Simulation summary

Formula	Space group	System	Functional	Remark	Result
β-Ga2O3 (C2/m) with Te on 4.17% of the Ga sites (1.6×10²¹ cm⁻³)	-	periodic array of neutral dopants, site beside 6 O, at the undoped r2SCAN lattice, site symmetry m, no spin-orbit coupling	HSE06 on r2SCAN geometries	not checked against measurements; another form is close in energy, and other methods may prefer it	host-core-aligned shift of the valence band maximum (VBM) with doping -0.030 eV; spectral weight retained by the valence band edge 92 %; Te contribution to the valence band maximum 0.1 %; minority-minus-majority spin splitting of the valence band maximum (VBM) 0.017 eV
Ni3Si (trinickel silicide)	Pm-3m, #221	point defect I_i, another low site, I takes a site of Si and pushes that atom out, I next to 12 Ni, host Si/Ni displaced off the lattice sites, 0.02 Å from the nearest ideal Si site	DFT (r2SCAN)	-	shortest I-Ni interatomic distance 2.45 Å; d(I–nearest vacant Ni site) 4.2 Å
non-crystalline Ga-Zn oxide of metal composition Ga:Zn = 2:1	-	O atom (bonded to 2 Ga and 1 Zn; 3.75 Å from the defect) at interstitial H (charge -1; as a hydroxyl; nearest metals Ga at 2.5 Å, Zn at 2.5 Å, Zn at 2.5 Å, Zn at 2.6 Å and Ga at 2.7 Å)	HSE06 on r2SCAN geometries	such values missed their lab check; a learned potential made the glass; metals trap two of the electrons; includes a lasting rearrangement of the glass	¹⁷O quadrupole coupling constant (C_Q) 4.46 MHz
α-aluminum oxide	R-3c, #167	(Si_Al–Si_Al) defect complex, charge +1, spin 1/2, about C1 symmetry, nucleus: O with 1 Si at 1.70 Å and 2 Al at 1.85 to 1.96 Å, 2.45 Å from the atom with the most spin	DD-PBE0 on HSE06 geometries	this charge is never the stable one; the sign means little, as η is near 1	¹⁷O quadrupole coupling constant 4.21 MHz
clean Mo(110)	-	N atom (in C8H24N4Ta; bonded to 2 C and Ta, and to Mo of the surface; N-C 1.46 to 1.47 Å, N-Ta 2.15 Å, N-surface Mo 2.27 Å) of reacted Ta(NMe2)5 (split into C8H24N4Ta (on Mo) and C2H6N (on Mo)), surface coverage 0.89 nm⁻²	RPBE ΔSCF on r2SCAN+rVV10 geometries	not checked against measurements; other products may be lower	core-level N 1s binding-energy shift (relative to N bonded to 2 C and Ta in gaseous Ta(NMe2)5, a mean over 5 such atoms, after adding the adsorbate-free surface's work function) 0.59 eV
gas-phase reaction AlH(CH3)2 + (CH3)2NNH2 → AlH(CH3N(CH3)NH)(CH3) + CH4	-	-	PBE0-D3(BJ)//ωB97X-D3(BJ)	-	ΔH of reaction at 298 K -107.4 kJ/mol
clean Ni(111)	-	ordered monolayer of the alkyne C10H18 (R-C≡CH → RCC* + ½ H2, R = octyl), 5.5 molecules/nm², 2 per cell	BEEF-vdW on rev-vdW-DF2 geometries	not checked against measurements	energy change per molecule on reaction of the gas with the uncoated surface (negative if energy is released) -1.59 eV; work function of the unfunctionalized surface 5.28 eV
InAl3As4	P-43m, #215	point defect Ba_In, ordered compound, μi set to the pure elements	rev-vdW-DF2 with HSE06 band edges	not checked against measurements	energy of defect formation with the Fermi level at the gap centre 1.12 eV; lowest-formation-energy charge state at midgap -1 e